Simulation summary

Calculations on Pt₂Ga₃ (space group P-3m1, no. 164) ((0001)-plane biaxial strain: +0.75%) with GGA-PBE yield a mean density of states in a window of roughly ±0.2 eV centred on E_F of 0.225 states/eV per atom. Calculations on B20 PtAl (space group P213) (at 6 GPa) with GGA-PBE yield a mean density of states in a window of roughly ±0.2 eV centred on E_F of 0.157 states/eV per atom. With GGA-PBE, we obtain for TaNi2 (space group I4/mmm) a mean density of states in a window of roughly ±0.2 eV centred on E_F of 0.436 states/eV per atom and a Fermi-surface average of v_F of 4.193 10⁵ m/s. Calculations on Cu₂Al₃ (space group P-3m1, no. 164) ((0001)-plane biaxial strain: -1%) with rVV10 yield a mean density of states in a window of roughly ±0.2 eV centred on E_F of 0.278 states/eV per atom, a strain energy E_s of 2.372 meV atom⁻¹ and an average in-plane stress (tensile positive) of -2.421 GPa.